{"formula": "AlGaNAs", "sg": "P1", "xc": "PET-OMAD-S (machine-learned potential)", "energy relative to the Cm ordering with 67% unlike pairs [meV/atom]": -0.142}